Simulation summary

Ti4CoIn3 in P4/mmm; r²SCAN; saturation magnetisation μ_0M_s 0.083 T; spin polarization P at the Fermi energy -9 %
manganese(II) orthovanadate in #82; r2SCAN+U; saturation magnetisation μ_0M_s 0.12 T
K3Tl3CoO8 in #166; r²SCAN; saturation magnetisation μ_0M_s 0.050 T
Ba2AmSbO6 in #148; r²SCAN; saturation magnetisation μ_0M_s 0.45 T
KCePuS4 in Imma; r2SCAN+rVV10; saturation magnetisation μ_0M_s 0.27 T; spin polarization P at the Fermi energy 100 %
KBaAmWO6 in #216; r²SCAN; saturation magnetisation μ_0M_s 0.46 T
NaInUCl6 in #163; r2SCAN+U; saturation magnetisation μ_0M_s 0.080 T
EuPdTl2 in #63; r²SCAN; saturation magnetisation μ_0M_s 0.83 T; spin polarization P at the Fermi energy 29 %
MnNi14As in P4/mmm; r²SCAN; saturation magnetisation μ_0M_s 0.84 T; spin polarization P at the Fermi energy -70 %
RbV(HPO3)2 in #36; r2SCAN+U; saturation magnetisation μ_0M_s 0.15 T
Mg(BF4)3 in #176; r2SCAN+rVV10; saturation magnetisation μ_0M_s 0.064 T; spin polarization P at the Fermi energy -100 %
RbMg2PuCl8 in #2; r2SCAN+rVV10; saturation magnetisation μ_0M_s 0.17 T